Computed values

Compound, Case, Theory, Remark, Reaction energy of the ligand's uptake [eV]
fluorinated α-phase Al₂O₃(0001) with 10.2 F per square nanometre, "reaction Al(NMe2)* + F* + Ga(NMe2)3(g) → Al(NMe2)2* + GaF(NMe2)2(g) at a top Al atom (originally bonded to 3 F and 3 O), reconstructed surface, 1.37 nm² cell", rev-vdW-DF2//r²SCAN+rVV10, "not checked against measurements; the starting site has a lower form; the surface has many rebuilt forms, and lower ones may exist", -0.18